r²SCAN run on FrOsF6 (R-3m) finished: distance to the next conduction band of its spin = 0.00 eV, distance to the next valence band of its spin = 0.00 eV
r²SCAN+U run on NaCo2AlF8 (P2/m) finished: distance to the next conduction band of its spin = 0.00 eV, hole density of states mass = 27 m_e, effective density of valence states at 300 K = 3.5e+21 per cm³, distance to the next valence band of its spin = 0.00 eV
r²SCAN+U run on Li2CeYF8 (I-4) finished: distance to the next conduction band of its spin = 0.01 eV, distance to the conduction bottom of the other spin = 0.87 eV, hole density of states mass = 39 m_e, effective density of valence states at 300 K = 6.2e+21 per cm³
r²SCAN run on Gd2GeB2O8 (Pbcn) finished: distance to the next conduction band of its spin = 0.00 eV, hole mass = 9.7 m_e, hole density of states mass = 17 m_e, effective density of valence states at 300 K = 1.7e+21 per cm³, distance to the next valence band of its spin = 0.00 eV